Computed values

Q: What does PBEsol give for ZrGa3 (space group I4/mmm, tetragonal)?
A: The bulk modulus is 111 GPa.

Task: estimate the r2SCAN result for In2BP2As (space group I-4m2, tetragonal).
Answer: bulk modulus 81 GPa

Task: estimate the MACE-MPA-0 (machine-learned potential) result for LaSeBr (space group Pnma, orthorhombic).
Answer: bulk modulus 39 GPa

Task: estimate the PBEsol result for BaCdPt (space group P4/nmm).
Answer: bulk modulus 50 GPa

Task: estimate the PET-MAD-S 1.6 (machine-learned potential) result for MgGa2HfN4 (space group P2/m, monoclinic).
Answer: bulk modulus 220 GPa

Task: estimate the PBEsol result for La2CoCrO6 (space group R-3).
Answer: bulk modulus 200 GPa

Q: What does PBEsol give for FeCo2Pt5Ni2 (space group P2/m, monoclinic)?
A: The bulk modulus is 248 GPa.

Q: What does r2SCAN give for CaMnF6 (space group P312, trigonal)?
A: The bulk modulus is 46 GPa.